We ran HSE06 on lithium indium diselenide (LiInSe2) [No. 166] and found that its calculated direct band gap is 1.87 eV. Experiment gives LiInSe2 (Pna21) a band gap of 2.83 eV (298 K).

We ran r2SCAN on GdTiNbN4 [No. 24] and found that its calculated direct band gap is 1.48 eV.

We ran HSE06+D3 on Pb2BiO4Cl [P4mm] and found that its calculated direct band gap is 1.84 eV and its theoretical density is 9.35 g/cc.

When Sc(HF2)F2 [R3] is calculated with HSE06, the calculated direct band gap is 9.21 eV.

When CuGaSe2 [P-4m2] is calculated with HSE06, the calculated direct band gap is 0.95 eV, the theoretical density is 5.47 g/cc and the decomposition energy ΔEd (compound minus competing phases) is 13 meV per atom. Experimentally, CuGaSe2 (chalcopyrite, I-42d) has a band gap of 1.7 eV and a density of 5.45 g/cm³.

When ordered Cs0.75Na0.25Sn [No. 63] is calculated with r2SCAN, the calculated direct band gap is 1.37 eV.

We ran HSE06+D3 on NOI [Pnma] and found that its calculated direct band gap is 2.13 eV, its theoretical density is 3.28 g/cc and its decomposition energy ΔEd (compound minus competing phases) is 378 meV per atom.

When NbI2Br2 [No. 71] is calculated with HSE06, the calculated direct band gap is 1.74 eV.